{"compound": "alpha-quartz silica", "space_group": "P3_221", "system": "(V(O)–As(Si)) defect complex, charge 0, spin 1/2, about C1 symmetry, nucleus: Si with 3 O at 1.62 to 1.63 Å, with the most spin", "method": "DD-PBE0 on HSE06 geometries", "remark": "the isotropic part lacks core polarization", "Fermi-contact hyperfine coupling a for silicon-29 [MHz]": -1029, "²⁹Si anisotropic HFCC A_aniso (A∥ = A_iso + 2A_aniso) [MHz]": -51.0}
{"compound": "diamond cubic Si", "space_group": "Fd-3m", "system": "Cu on Si's site, charge -2, spin 1/2, about Cs symmetry, nucleus: Si with 4 Si at 2.36 Å, 7.54 Å from the atom with the most spin, mean of 2 alike", "method": "PBEsol on HSE06 geometries", "remark": "the isotropic part lacks core polarization", "Fermi-contact hyperfine coupling a for silicon-29 [MHz]": -18.7, "²⁹Si anisotropic HFCC A_aniso (A∥ = A_iso + 2A_aniso) [MHz]": -2.30}
{"compound": "4H-silicon carbide", "system": "Fe(i) defect, 4H polytype, charge 0, spin 1, about C3v symmetry, nucleus: Si with 4 C at 1.87 to 1.94 Å and 1 Fe at 2.33 Å, 2.33 Å from the atom with the most spin, mean of 3 alike", "method": "HSE06", "remark": "the isotropic part lacks core polarization", "Fermi-contact hyperfine coupling a for silicon-29 [MHz]": -0.74, "²⁹Si anisotropic HFCC A_aniso (A∥ = A_iso + 2A_aniso) [MHz]": -1.47}